- an O vacancy in amorphous In-Ga oxide (In:Ga = 1:1), mean over O sites bonded to 2 In + 1 Ga: r²SCAN (remark: a learned potential made the glass; not checked against measurements) energy relative to the average O site (charge +2) -0.02 eV
- oxygen vacancy in amorphous indium–gallium oxide (In:Ga atomic ratio 1:5), mean over O sites bonded to 2 In + 1 Ga: r²SCAN (remark: a learned potential made the glass; not checked against measurements) energy relative to the average O site (charge +2) -0.04 eV
- interstitial hydrogen in amorphous indium gallium zinc oxide (In:Ga:Zn = 1:1:4), mean over O sites bonded to 3 Zn: r²SCAN (remark: a learned potential made the glass; not checked against measurements) energy relative to the average O site (charge +1) -0.40 eV
- an O vacancy in amorphous InGaZnO4 of low density (5.24 g/cm³), mean over O sites bonded to 2 In + 1 Zn: r²SCAN (remark: a learned potential made the glass; not checked against measurements) energy relative to the average O site (charge +2) -0.42 eV
- interstitial hydrogen in amorphous indium gallium zinc oxide (In:Ga:Zn = 1:4:1), mean over O sites bonded to 1 In + 2 Ga + 1 Zn: r²SCAN (remark: a learned potential made the glass; not checked against measurements) energy relative to the average O site (charge +1) 0.12 eV
- interstitial hydrogen in amorphous indium gallium zinc oxide (In:Ga:Zn = 2:1:2), mean over O sites bonded to 2 Ga + 2 Zn: r²SCAN (remark: a learned potential made the glass; not checked against measurements) energy relative to the average O site (charge +1) 0.15 eV
- O-vacancy defect in a-In-Ga-Zn-O of metal composition In:Ga:Zn = 4:1:1 (atomic), mean over O sites bonded to 2 In + 2 Ga: r²SCAN (remark: a learned potential made the glass; not checked against measurements) energy relative to the average O site (charge +2) -0.14 eV
- an O vacancy in amorphous In-Ga-Zn oxide (In:Ga:Zn = 3:1:2), mean over O sites bonded to 2 In + 2 Zn: r²SCAN (remark: a learned potential made the glass; not checked against measurements) energy relative to the average O site (charge +2) 0.01 eV
- interstitial hydrogen in amorphous indium gallium zinc oxide (In:Ga:Zn = 2:2:1), mean over O sites bonded to 1 In + 2 Ga + 1 Zn: r²SCAN (remark: a learned potential made the glass; not checked against measurements) energy relative to the average O site (charge +1) 0.22 eV
- H_i in a-Ga-Zn-O (Ga:Zn = 5:1), mean over O sites bonded to 2 Ga + 2 Zn: r²SCAN (remark: a learned potential made the glass; not checked against measurements) energy relative to the average O site (charge +1) 0.02 eV
- an O vacancy in amorphous In-Zn oxide (In:Zn = 1:2), mean over O sites bonded to 2 In + 1 Zn: r²SCAN (remark: a learned potential made the glass; not checked against measurements) energy relative to the average O site (charge +2) -0.04 eV
- an O vacancy in amorphous In-Ga-Zn oxide (In:Ga:Zn = 5:1:3), mean over O sites bonded to 1 In + 1 Ga + 1 Zn: r²SCAN (remark: a learned potential made the glass; not checked against measurements) energy relative to the average O site (charge +2) 0.10 eV
- O-vacancy defect in a-In-Ga-Zn-O of metal composition In:Ga:Zn = 1:3:2 (atomic), mean over O sites bonded to 2 In + 2 Ga: r²SCAN (remark: a learned potential made the glass; not checked against measurements) energy relative to the average O site (charge +2) -0.22 eV
- interstitial H in amorphous In-Ga-Zn oxide (In:Ga:Zn = 1:1:2), mean over O sites bonded to 3 In + 1 Zn: r²SCAN (remark: a learned potential made the glass; not checked against measurements) energy relative to the average O site (charge +1) 0.14 eV